DFT results

According to r²SCAN, NaSmTe2 (R-3m) has a mean optical dielectric constant of 6.80, an average static dielectric constant of 14.9, a mean polar phonon frequency of 21 meV and a mean phonon energy of 13 meV.
At the r²SCAN level, Ag2HgS2Se2Si (Fmm2) shows a mean optical dielectric constant of 7.87.
At the r2SCAN+rVV10 and r2SCAN level, ordered Ga0.875Al0.125Sb (F-43m) shows a mean optical dielectric constant of 14.43.
According to r²SCAN, Ba3GeO5 (I4/mcm) has a mean optical dielectric constant of 3.68.